NbZrSrKO<sub>6</sub> [P4<sub>2</sub>/mmc] by r2SCAN -> density 4.977 g/cm³, mean distance to the nearest neighbour 2.175 Å, lattice constant a 5.768 Å, lattice constant c 8.162 Å
L12 Ag3Au [Pm-3m] by PBE+D3(BJ) -> volume 16.9 Å³/atom